First-principles data

According to RPBE//r²SCAN+rVV10, the reaction In(tfac)* + F* + Htfac(g) → In(tfac)2* + HF(g) (tfac = trifluoroacetylacetonate) at a top In atom (originally bonded to 3 O and 3 F) on fluorinated (111) facet of bixbyite In₂O₃ carrying 3.4 F per square nanometre (1.78 nm^2 surface supercell) (remark: not checked against measurements; a state may be metastable) has a reaction energy of the ligand uptake step of 1.65 eV.
According to rev-vdW-DF2//r²SCAN+rVV10, the reaction O(g) → O(surface) on Ge(110), with one H on each top Ge atom, after adsorbing 1.5 O per nm² (1.36 nm² cell) (remark: r2SCAN+rVV10 missed its lab check on metals) has an integral reaction energy at this coverage, averaged from zero coverage of -5.70 eV.
At the r²SCAN+rVV10 with HSE06 band edges + a polaron self-interaction correction level, a bromine substitutional on oxygen (Br_{O}) in α-MoO₃ (#62) (4c site, 1 Mo neighbors, mean distance 1.67 Å, chemical potentials giving the lowest formation energy: Δμ(Br) = -1.08 eV, Δμ(O) = -1.59 eV (elemental references)) (remark: a lower state may be missing; not converged with the cell's size; not checked against measurements) shows a charge-state 0 formation energy (EF at the VB maximum) of 1.98 eV.
According to r2SCAN, a vacant In site near the interface of HfO₂ with In-terminated InAs(001) (6.7 Å into the InAs from interface 2, the lower cation-terminated (001) face of InAs against HfO2, at a site bonded to 4 As) (remark: one site in one model; shallow levels aren't counted; the defect moves or rebonds away from this site) has a stable charge state q for EF anywhere in the InAs band gap of 1 e.